First-principles data

| formula | symmetry | system | method | mean-field Néel temperature from disordered spins [K] |
|---|---|---|---|---|
| CoFeFrAs2 | No. 129 | transition: Néel | r2SCAN disordered spins, mean field | 574 |